Crystal, Symmetry, System, Method, Remark, Result
In2TiF6, C2/m, -, HISS, -, computed bandgap energy 2.3 eV
Y2Ag2Se3S, Cm, at 6 GPa, DFT (r2SCAN), without LO-TO splitting, maximum zone-center phonon frequency (no LO-TO splitting) 302 cm⁻¹
Al6PAs4Sb, Pmm2, -, DFT (PBEsol), without LO-TO splitting, maximum zone-center phonon frequency (no LO-TO splitting) 416 cm⁻¹
Ti4N, Cmmm, -, hybrid DFT (HSE06), doubtful: it includes the strain energy of another functional's geometry, E_f -0.8 eV per atom
In2Ga2AlAs5, I-4m2, -, hybrid DFT (HSE06), -, computed minimum direct band gap 1.042 eV
Zr2Ti2CoIrSi4, C222, -, MACE-MPA-0 (machine-learned potential), -, lowest Γ-point phonon frequency excluding acoustic modes (imaginary reported as negative) 80.66 cm⁻¹
Nb10PbSi, C2/m, -, HSE12s, -, computed bandgap energy 0.0 eV
omega-columbium, P6/mmm, -1.5% uniaxial strain along [1-100], EAM (force field), without LO-TO splitting, maximum zone-center phonon frequency (no LO-TO splitting) 129 cm⁻¹